Simulation summary

Calculations on the neutral point defect Vac_P in Ga3P2As (space group I-4m2, #119) (relative to the pure elements, supercell of 30 atoms) with PET-OMat-S (machine-learned potential) yield an E_form of 3.17 eV.